Computed values

Calculations on a neutral N vacancy (site 1 of 4) in GaAl5N4P2 (space group P3m1) (36-atom cell, from the pure elements) with PET-OMat-S (machine-learned potential) yield a formation energy of 4.5 eV.
Calculations on a neutral v_Te center in ZnTe2V2O10 (space group P-1, no. 2) (30-atom supercell, elemental reference states) with r²SCAN yield a formation energy of 6.2 eV.